Simulation summary

compound  space group  system  theory  work function φ [eV]
D022 Pd3In  -  (100) surface plane, slab thickness = 4.1 Å  DFT (PBE)  4.68
RuWN2  P3m1, trigonal  (11-20) surface plane, slab thickness = 7.1 Å  DFT (PBE)  4.55